Computed values

Crystal	Symmetry	Theory	Remark	E_form [eV per atom]
MgNbFe2	Fm-3m	r²SCAN	doubtful	0.25
HInS	Pm	MS0	doubtful: it includes the strain energy of another functional's geometry	-0.39